First-principles data

Task: estimate the r2SCAN result for a Ga atom (bonded to 4 O; 3.48 Å from the defect) at an O vacancy holding one H (charge +1; as H on metal; the missing O was bonded to 2 In and 1 Ga; nearest metals Ga at 2.0 Å, In at 2.1 Å, In at 2.7 Å, Ga at 3.0 Å and Zn at 3.3 Å) in a-InGaZnO$_4$ (low density, 5.53 g/cc) (remark: such values missed their lab check; a learned potential made the glass).
Answer: ⁷¹Ga quadrupole coupling C_Q (eQV_zz/h) 21.9 MHz and quadrupolar asymmetry parameter η$_Q$ 0.73